Simulation summary

P_Ge at the ESF on the (111) plane in Ge in Fd-3m (+1 charge state, referenced to the corresponding site in the bulk) was studied in HSE06 on r2SCAN geometries (VASP) (remark: not checked against measurements), where its relative energy of the site with local cubic stacking at a distance of 1.2 Å from the middle of the fault equals -0.017 eV and its site energy at 2.0 Å from the fault center (hexagonal stacking) equals -0.017 eV. Within HSE06 on r2SCAN geometries (VASP), substitutional Ge on the Si site at the (6,2) double Shockley stacking fault on the (0001) plane in SiC in P6_3mc (4H crystal, Zhdanov numbers ordered toward the Si face, Q = 0, vs. the same defect on a hexagonal bulk site) (remark: not checked against measurements) is found to have a site energy E_site in cubic (ABC) stacking at a distance of 0.9 Å from the central plane of the fault in the anion-face direction of 0.018 eV and a site energy at 1.6 Å from the fault center toward the cation face (cubic stacking) of 0.018 eV. Within HSE06 on r2SCAN geometries (VASP), N_As at the ESF on the (111) plane in GaAs in F-43m (0 charge state, referenced to the corresponding site in the bulk) (remark: not checked against measurements) is found to have a site energy at 1.2 Å from the fault center toward the cation face (cubic stacking) of 0.015 eV, a site energy E_site in hexagonal (ABA) stacking at a distance of 2.0 Å from the central plane of the fault in the anion-face direction of 0.002 eV and a site energy E_site in cubic (ABC) stacking at a distance of 5.3 Å from the central plane of the fault in the anion-face direction of 0.009 eV.